Calculated properties

With HSE06 ΔSCF on r2SCAN+rVV10 geometries, we obtain for a surface Si atom (bonded to 2 Si, and to O and Cl of the adsorbate; 0.6 Å above the adsorbate-free surface's top heavy atom) beside intact adsorbed MoOCl4 on Si(100)-(2×1):H with H–Si–Si–H dimers (surface coverage 0.85 nm⁻²) (remark: its lab check passed, but had no case like this; partly dissociated, with a bond stretched by over 18%; at best metastable, as a reacted form is lower; a bond of the surface opens) a core-level Si 2p3/2 binding energy (from the vacuum level of the adsorbate-free surface, calibrated to one measured line) of 105.90 eV and a core-level Si 2p3/2 binding-energy shift (relative to the substrate's own line) of 1.99 eV.